Simulation summary

Formula, Symmetry, Case, Functional, Remark, Result
Cu2 Ta1 W3, Cmmm, -, GGA-PBEsol, -, bulk modulus 239 GPa
Ta5VCoSb, Pmm2, -, rev-vdW-DF2, -, "near-Fermi-level density of states (DOS, window half-width ≈ 0.2 eV) 1.245 states/eV per atom; spin polarisation in the vicinity of the Fermi level 21.03 %; maximum local spin moment 0.680 μ_B"
C1 Ge1 La1 Mo2 Si1, P4mm, -, r²SCAN, -, c33 273.8 GPa; c44 91.08 GPa; Poisson's ratio ν_H in the Hill approximation 0.239; aggregate compressional wave velocity V_P 6.480 km s⁻¹; isotropic aggregate V_S 3.794 km s⁻¹; θ_D from the mean sound velocity 490.1 K
Hf2 S4 Te2 V1, Cm, -, r²SCAN+D3(BJ), -, net magnetization 0.2 Bohr magnetons per atom
Al5 Co1 Cu4, P4/mmm, -, GGA-PBEsol, -, average volume per atom 13 A^3/atom
InTeO3H, P-1, -, optB86b-vdW, -, hole effective mass (harmonic mean over directions) 1.423 m_e
Ag1 O6 Os1 Ta1, P312, -, rMS-RPBEl, -, "near-Fermi-level density of states (DOS, window half-width ≈ 0.2 eV) 0.289 states/eV per atom; spin polarisation in the vicinity of the Fermi level 76.16 %; maximum local spin moment 1.438 μ_B"
Au1 Mo3, Pm-3n, -, MACE-MPA-0 (machine-learned potential), -, average volume per atom 16 A^3/atom
Ag1 Hf1 Ta1, P4/nmm, -, r²SCAN+SOC, -, heat of formation 0.0 eV atom⁻¹
Cd3 Pb1 S4, Pm-3m, -, HSE, -, "near-Fermi-level density of states (DOS, window half-width ≈ 0.2 eV) 0.075 states/eV per atom"
Al3 Ge1 Mn1 Si1 Y3, P-6, ferromagnetic (10-10) sheets with alternating magnetization, r²SCAN, -, "near-Fermi-level density of states (DOS, window half-width ≈ 0.4 eV) 0.456 states/eV per atom; maximum local spin moment 2.744 μ_B"
Br1 Cl3 Ga1 Na1, Cm, -, HSE, -, calculated E_g^dir 5.370 eV
Cs1 Sc1 Te2, P63/mmc, using the RbScTe2 cell parameters, LDA, -, hole effective mass (harmonic mean over directions) 0.320 m_e
Ag2 Bi2 Ca1 Li2, R-3m, -, GGA-PBEsol, -, "near-Fermi-level density of states (DOS, window half-width ≈ 0.2 eV) 0.177 states/eV per atom"
Al1 As1 In1 P1, Pmm2, at 6 gigapascals, GLLB-SC, -, average electron effective mass 0.31 m_e
Hg2 Li1 Mg3, P4/mmm, -, HSE, doubtful: it includes the strain energy of another functional's geometry, heat of formation -0.2 eV atom⁻¹
H1 La1 O1, F-43m, -, PBEsol+D3(BJ), -, average volume per atom 15 A^3/atom
Hf1 Mo1 S8 Sn2, C2/m, +1.6% biaxial strain parallel to (001), r²SCAN, -, longest Hf–X distance (X = first-shell neighbor) 2.554 Å; strain component in the direction normal to (001) -0.648 %
K1 O2 Ta1, R3m, -, TASK, doubtful, average electron effective mass 1.22 m_e
Ge6 Ir7 Zr4, Im-3m, -, PET-OMat-S (machine-learned potential), -, bulk modulus 194 GPa
Al3BN2Sb2, Pm, -, r²SCAN+D3(BJ), -, heat of formation -0.3 eV atom⁻¹
S6 Se4 Sn4 V1, P3m1, -, optB88-vdW, -, "near-Fermi-level density of states (DOS, window half-width ≈ 0.4 eV) 0.280 states/eV per atom; spin polarisation in the vicinity of the Fermi level 61.78 %; maximum local spin moment 1.422 μ_B"
AgGaClBr3, P1, -, HSE, -, average electron effective mass 0.42 m_e
Hf7Rh6, R-3m, -, OFR2, doubtful: it includes the strain energy of another functional's geometry, heat of formation -0.7 eV atom⁻¹
La1 O4 Rb2 Y1, P2/m, -, HSE, -, calculated energy band gap 4.6 eV
GaAl3Sb4, P-43m, -, GGA-PBEsol, -, softest optical mode frequency at q = 0 (negative if unstable) 54.92 cm-1; Δn (n_e − n_o) 0.000
Mg2 Pd1 Ru1 Zn1, Imm2, -, r²SCAN, -, "near-Fermi-level density of states (DOS, window half-width ≈ 0.2 eV) 0.290 states/eV per atom"
Ga1 Mg4 Pb5, P4/mmm, -, SevenNet-0 (machine-learned potential), -, G_VRH 3.95 GPa; Young's modulus (Voigt–Reuss–Hill average) 11.46 GPa; c11 43.33 GPa; c12 37.09 GPa; c13 38.31 GPa; c33 40.94 GPa
NbTa8, I4/mmm, -, OFR2, -, average volume per atom 18 A^3/atom
Al1 O8 Sc3 Zn2, R-3m, -, r²SCAN, -, average electron effective mass 0.40 m_e
Ba1 Ca1 Pd2 Si2, P4mm, -, LDA, -, "near-Fermi-level density of states (DOS, window half-width ≈ 0.2 eV) 0.696 states/eV per atom"
Pd1 Ta1, R-3m, -, EAM (force field), -, average volume per atom 17 A^3/atom